adsorbate-free Si(001)-2×1 with SB steps in the rebonded configuration, reaction Ge2H6(g) → Ge2H5* + H* (dissociative adsorption) at the two atoms of the upper terrace's last dimer (bare Si and bare Si), cell cross-section 4.73 nm² parallel to the surface by transition-state theory on r²SCAN+rVV10 (remark: this method missed its lab check on barriers; the steps were kept buckled, though a level form with spins is lower in some methods) => log10 of the rate constant of crossing the barrier in s⁻¹ (from the adsorbed state, 800 °C) 9.9, log10 of the rate constant of crossing the barrier in s⁻¹ (from the adsorbed state, 1000 °C) 10.2
amorphous indium gallium oxide with an atomic In:Ga ratio of 1:2, O atom (bonded to 2 In and 1 Ga; 2.78 Å from the defect) at an O vacancy holding one H (charge -1; as H on metal; the missing O was bonded to 2 In and 1 Ga; nearest metals In at 1.6 Å, Ga at 1.8 Å, In at 2.5 Å, Ga at 3.1 Å and Ga at 3.3 Å) by r2SCAN (remark: not checked against measurements; a learned potential made the glass; metals trap two of the electrons, and in HSE06 such forms are almost never as stable as charge +1; without the cell's charged background, about 0.2 eV higher per unit of positive charge; with the core hole its sign may differ) => initial-state O 1s binding-energy shift (relative to its element's mean in the defect-free film) -0.56 eV, initial-state O 1s binding-energy shift (relative to the same atom without the defect) -0.43 eV
reaction CH3NH2* → CH3* + NH2* on Al-terminated D0₂₃-ZrAl3(110) by r²SCAN+rVV10//rev-vdW-DF2 (remark: the same calculation in rev-vdW-DF2 missed its lab check) => activation barrier from the adsorbed reactant 1.72 eV, energy of the transition state relative to the gas-phase reactant 0.46 eV
ScAl (space group Pm-3m, No. 221), point defect Cr(Al) by r2SCAN (remark: not checked against measurements) => solution energy (against bulk Cr and bulk Al) 0.91 eV
β-gallium(III) oxide (space group C2/m, No. 12), (S(O) + Va(O)) complex, charge +1, spin 1/2, on the O site with 3 Ga at a mean 1.91 Å and the O site with 3 Ga at a mean 1.91 Å, about C1 symmetry, nucleus: Ga with 5 O at 1.90 to 2.05 Å, 3.43 Å from the atom with the most spin by PBEsol on HSE06 geometries (remark: this charge is never the stable one; the isotropic part lacks core polarization) => isotropic ⁶⁹Ga hyperfine coupling a 257 MHz, axial ⁶⁹Ga hyperfine coupling b (A∥ = a + 2b) 12.2 MHz
intact Si-O bond near the SiO2/Si interface on the (001) face, 0.7 Å into the amorphous SiO2 from interface 1, total charge 0, reaction: among the atoms of Si-O + HCl, a step that breaks Cl-H and forms Si-Cl and O-H by r²SCAN+rVV10 (remark: one path at one site in one model; a more direct path may be much lower; not checked against measurements) => energy of the transition state relative to the neutral site alone and HCl in the gas 1.19 eV
polar o-phase (Pca21) Hf0.5Zr0.5O2 (111) layer between two grounded Pt (111) contacts, 6 cation planes thick, ordered alloy, fcc Pt strained to fit the film, abrupt single-domain model, polarization counted from cubic fluorite, with Nb in place of all the outermost cations and 1/2 O added for each outermost cation at its top interface, polarized toward the top interface by PBEsol on r²SCAN+rVV10 geometries (remark: the same calculation in HSE06 missed its lab check; an electrode reconstructed; rough, as the potential in the film isn't linear; the film became distorted at an interface) => electron barrier (interface that the polarization points away from) 2.17 eV, electron barrier (interface that the polarization points toward) 1.69 eV, hole barrier (interface that the polarization points away from) 1.90 eV, hole barrier (interface that the polarization points toward) 2.37 eV
CCHNH(ads) → CCHN(ads) + H(ads) on CoSi2(110) with mixed Co/Si termination by rev-vdW-DF2 (remark: not checked against measurements) => reaction energy (each species adsorbed separately) 0.20 eV
quartz (silica) (space group P3221, No. 154), (Ge(Si) + Sn(Si)) complex, net magnetization 0 μB (q = 0), 1 μB (q = -1) by HSE06 + one-dimensional multiphonon theory (remark: the same atoms are lower as another defect; one vibration describes it poorly; near or past the s-wave limit, so it only shows fast capture; such values missed their lab check badly, and real capture can be far faster) => direct multiphonon capture cross-section at 300 K (electron capture at charge 0) 3.3e-13 cm², direct multiphonon capture cross-section at 150 K (electron capture at charge 0) 4e-13 cm², direct multiphonon capture cross-section at 450 K (electron capture at charge 0) 2.9e-13 cm², direct multiphonon capture coefficient at 300 K (electron capture at charge 0) 5.5e-06 cm³/s, activation energy of the capture cross-section near 300 K (electron capture at charge 0) -0.01 eV
hydrolysis of the Si–H bond of the silicon cluster model SiH(SiH3)2-H in water, pure water, 6 explicit water molecules added, via the associative pathway by r²SCAN-D4/SMD//B3LYP-D4 (remark: this method missed its lab check; the change with temperature is unreliable) => log10 of the Eyring rate per bond in s⁻¹ (80 °C, in pure water) -2.5, log10 of the Eyring rate per bond in s⁻¹ (160 °C, in pure water) -1.3
gaseous GaCl(OiPr), name: chloro(isopropoxo)gallium by G0W0@ωB97X-D3(BJ)//ωB97X-D3(BJ) (remark: not checked against measurements) => binding energy of occupied level 7 (counted from the highest, with levels of like energy grouped) 11.8 eV, binding energy of occupied level 8 (counted from the highest, with levels of like energy grouped) 12.9 eV, binding energy of occupied level 9 (counted from the highest, with levels of like energy grouped) 13.1 eV, binding energy of occupied level 10 (counted from the highest, with levels of like energy grouped) 13.2 eV, binding energy of occupied level 11 (counted from the highest, with levels of like energy grouped) 13.5 eV, binding energy of occupied level 12 (counted from the highest, with levels of like energy grouped) 14.2 eV
sapphire (aluminum oxide), point defect Pt(Al), net magnetization 1 μB (q = -4), 0 μB (q = -5) by HISS (remark: it has rearranged away from the named sites; one charge is never the lowest (negative U); the same atoms are lower as another defect; an unsure charge correction; such values missed their lab check) => relaxation energy (charge -4, from the geometry of charge -5) 1.99 eV, relaxation energy (charge -5, from the geometry of charge -4) 2.53 eV
MgO (space group Fm-3m), Hg on Mg's site, net spin 2 μB at charge +2 and 1 μB at charge +1 by HISS (remark: this method missed its lab check) => transition level above valence band (+2/+1) 0.92 eV, transition level below conduction band (+2/+1) 6.89 eV
hydroxylated monoclinic ZrO2(-111), with 4.5 bridging OH per nm², reaction O-Ti(NMe2)3* + H2O → O-Ti(NMe2)2(OH)* + HNMe2 (co-reactant's ligand exchange; following O-H* + Ti(NMe2)4 → O-Ti(NMe2)3* + HNMe2; the grafted Ti is bonded to two O of the surface), calculated in a cell of 1.33 square nanometers by HSE06-D3(BJ)//r²SCAN+rVV10 => calculated gap of the thin slab with its surface states (before the step) 4.07 eV, highest occupied level of the slab (before the step, relative to vacuum) -5.57 eV, lowest unoccupied level of the slab (before the step, relative to vacuum) -1.49 eV, calculated gap of the thin slab with its surface states (at the transition state) 4.02 eV, calculated gap of the thin slab with its surface states (after the step, with any gaseous product gone) 4.81 eV, highest occupied level of the slab (after the step, with any gaseous product gone, relative to vacuum) -6.50 eV
(Zn, Ge)-codoped w-GaN with Zn on 25% and Ge on 25% of cation sites, zero external stress, single Ga24Zn12Ge12N48 SQS cell, concerted ferroelectric switching via layered hexagonal geometry by PBEsol (remark: not checked against measurements) => switching barrier 428.8 meV per formula unit, energy of the reversed state relative to the start, with the dopants left in place 8.9 meV per formula unit, spontaneous polarization (half the charge switched along c) 134.1 μC/cm²
anatase titanium dioxide, point defect Cu(Ti), net magnetization 5 μB (q = +2), 4 μB (q = +1) by DD-r²SCAN (remark: the same atoms are lower as another defect; such values missed their lab check) => vertical emission energy if radiative (electron capture at charge +2) 2.00 eV
adsorbed CH2CHNH2 on Al-terminated Ni2Al3(10-11) by optB88-vdW//rev-vdW-DF2 (remark: the same calculation in rev-vdW-DF2 missed its lab check on binding energies) => harmonic free energy of adsorption at 10 Pa (200 °C) -0.95 eV, harmonic free energy of adsorption at 10 Pa (300 °C) -0.66 eV, harmonic free energy of adsorption at 10 Pa (400 °C) -0.37 eV
CH3CHOH adsorbed on Mo(110) precovered with 2.3 (Cp) per nm², 1.75 nm² cell by optB88-vdW//rev-vdW-DF2 (remark: the same calculation in rev-vdW-DF2 missed its lab check on clean surfaces) => formation energy (against CH4(g), H2O(g) and H2(g)) 1.10 eV
gaseous SiF4, name: silicon tetrafluoride by binary-encounter-Bethe (BEB) theory on G0W0 levels//ωB97X-D3(BJ) (remark: not checked against measurements) => total electron-impact ionization cross section at 20 eV 0.475 Å², total electron-impact ionization cross section at 30 eV 2.48 Å², total electron-impact ionization cross section at 50 eV 4.82 Å², total electron-impact ionization cross section at 70 eV 5.88 Å², total electron-impact ionization cross section at 100 eV 6.43 Å², total electron-impact ionization cross section at 200 eV 6.03 Å²
Br adsorbed on clean Ru(10-10), coverage 1.1 nm⁻², reaction Br(g) → Br(surface), simulation cell with a 0.92 nm² cross-section parallel to the surface by r²SCAN+rVV10 (remark: this method missed its lab check; r2SCAN+rVV10's magnetism here may be an artefact) => mean reaction energy (from zero up to this coverage) -3.86 eV
bare 4H-SiC(11-20), O atom (bonded to H and C, and to Si of the surface) of intact adsorbed EtOH, coverage 0.93 per nm² by HSE06 ΔSCF on r²SCAN+rVV10 geometries (remark: not checked against measurements; at best metastable, as a reacted form is lower) => core-level O 1s binding-energy shift (relative to O bonded to H and C in gaseous EtOH) 0.37 eV
Ge adatom on Pt(100) by transition-state theory on r²SCAN+rVV10 (remark: this method missed its lab check on barriers) => rate per path of hopping in the easiest direction (25 °C) 1.1e-05 s⁻¹, rate per path of hopping in the easiest direction (100 °C) 0.037 s⁻¹, rate per path of hopping in the easiest direction (250 °C) 400 s⁻¹, rate per path of hopping in the easiest direction (400 °C) 69000 s⁻¹
cobalt monosilicide (space group P213, No. 198), isolated [100] nanowire with a diameter of 0.78 nm, made, 20 atoms/cell, cell formula Co10Si10, 300 K, I ∥ wire axis by RPBE on rescaled r²SCAN geometries (remark: not checked against measurements; functionals differ widely on its moments) => ballistic conductance 1.68 G₀, ballistic conductance per cross-sectional area 0.263 ×10¹⁵ S/m², ratio to the bulk's ballistic conductance per area 3.49, ratio to the bulk's conductivity (at the same constant relaxation time) 2.32
antipolar orthorhombic (Pbca) HfO2 doped with 6.25 cat.% Y, charge-compensated by oxygen vacancies on 1.56% of the O sites, epitaxially strained to the (001) plane of the polar phase at -3% biaxial strain, in its own lowest-energy orientation, single Hf30Y2O63 SQS by PBEsol (remark: not checked against measurements) => shortest edge of the pseudocubic cell 4.882 Å, middle edge of the pseudocubic cell 5.084 Å, longest edge of the pseudocubic cell 5.286 Å
reaction TiBr4* + SiI3* → TiBr3* + SiBrI3* on Si/Ti-terminated C54-TiSi2(131) (axes a < b < c) by harmonic transition-state theory on RPBE//rev-vdW-DF2 (remark: a reactant or product has no intact minimum; further bonds break past the saddle) => log10 of the forward rate constant in s⁻¹ (200 °C, per site at unit coverages) -0.8, log10 of the forward rate constant in s⁻¹ (300 °C, per site at unit coverages) 1.5, log10 of the forward rate constant in s⁻¹ (400 °C, per site at unit coverages) 3.1
gallium arsenide, (Zn(Ga) + Va(As)) complex, charge -1, spin 1/2, about Cs symmetry, nucleus: Ga with 3 As at 2.51 to 2.64 Å and 1 Ga at 2.88 Å, 3.55 Å from the atom with the most spin, mean of 2 alike by DD-PBE0 on HSE06 geometries (remark: this charge is never the stable one) => net spin on the atom (in its Voronoi cell) 0.045 electrons
amorphous In-Ga-Zn-O (In:Ga:Zn = 1:2:1), O atom (bonded to 1 In and 2 Ga; 3.01 Å from the defect) at an O vacancy holding one H (charge +1; as H on metal; the missing O was bonded to 1 In, 1 Ga and 1 Zn; nearest metals Zn at 2.0 Å, Ga at 2.0 Å, In at 2.9 Å, Ga at 3.1 Å and Ga at 3.2 Å) by r2SCAN (remark: not checked against measurements; a learned potential made the glass; without the cell's charged background, about 0.2 eV higher per unit of positive charge; with the core hole its sign may differ) => initial-state O 1s binding-energy shift (relative to its element's mean in the defect-free film) 0.84 eV, initial-state O 1s binding-energy shift (relative to the same atom without the defect) 0.26 eV
the gas-phase protolysis RhF6 + CH3OH → Rh(CH3O)F5 + HF by transition-state theory with Eckart tunneling on r²SCAN-D4//ωB97X-D3(BJ) (remark: the same calculation in ωB97M-V missed its lab check on rates; in ωB97M-V at 300 °C it's limited by collisions, so only an upper bound; a structure keeps a stray imaginary mode; needs a change of spin, so may be far slower; overstated, as the saddle lies below the reactants) => log10 of the rate constant in cm³ molecule⁻¹ s⁻¹ (100 °C, quartet path, high-pressure limit) -14.7, log10 of the rate constant in cm³ molecule⁻¹ s⁻¹ (200 °C, quartet path, high-pressure limit) -14.1, log10 of the rate constant in cm³ molecule⁻¹ s⁻¹ (300 °C, quartet path, high-pressure limit) -13.7, log10 of the rate constant in cm³ molecule⁻¹ s⁻¹ (400 °C, quartet path, high-pressure limit) -13.4
gallium nitride, (S(N) + Va(Ga)) complex, spin magnetic moments of 3 and 2 μB in charge states +1 and 0, respectively, metastable in charge state 0 by HSE06 (remark: the spin is unsure) => transition level above valence band (+1/0) 1.16 eV, transition level below conduction band (+1/0) 2.06 eV
amorphous In-Ga-Zn-O (In:Ga:Zn = 10:1:1), In atom (neighbours O at 2.05, 2.06, 2.13, 2.24 and 2.25 Å; nearest metal In at 3.10 Å; 3.58 Å from the defect) at an O vacancy (charge +2; the missing O was bonded to 2 In and 1 Ga; nearest metals Ga at 1.3 Å, In at 2.4 Å, In at 2.5 Å, Zn at 2.9 Å and In at 3.3 Å) by LAK on r²SCAN geometries (remark: such values missed their lab check, which had only other elements; a learned potential made the glass; includes a lasting rearrangement of the glass) => quadrupole coupling C_Q of ¹¹⁵In 280 MHz, field-gradient asymmetry η 0.33
near-interface N dangling bond with three Ga back bonds for Si3N4 on polar-oriented GaN, 1.1 Å inside GaN from interface 2, Si3N4/GaN on the (000-1) N face by HISS (remark: one site in one model; the same calculation in HSE06 failed its lab check on Si and SiC) => transition level above valence band of GaN (0/-1) 1.87 eV
m-HfO2(001)/a-SiO2 heterostructure, O atom (bonded to 3 Si at 1.79 to 1.84 Å; 3.9 Å from the defect's centre; 4.8 Å into the amorphous SiO2 from the other interface) at an O vacancy (charge +2; 6.2 Å into the amorphous SiO2 from the interface) in a stack by PBEsol ΔSCF on HSE06 geometries (remark: atoms' shifts narrowly missed their lab check; one small model of the interface; includes a wider rearrangement of the stack; not converged with the cell's size) => core-level O 1s binding-energy shift (relative to the same atom without the defect) 2.32 eV, initial-state part of the O 1s shift (relative to the same atom without the defect) 2.70 eV, final-state (screening) part of the O 1s shift (relative to the same atom without the defect) -0.38 eV